Formula, System, Functional, Remark, "Estimated residual outward kinetic energy of SiBr after escape, for a recoil energy of 19.03 eV [eV]"
clean Si(100)-p(2×2) buckled-dimer surface after addition of 3.4 HBr per nm², "recoil ejection of SiBr from the surface, outward momentum normal to the surface imparted to the entire SiBr moiety, attached via 3 Si–Si bonds with its Si lying 2.07 Å beneath the topmost atom, 1.18 nm² simulation cell, 0 K", r²SCAN molecular dynamics, not checked against measurements; it's so stretched that it may come apart, 7.70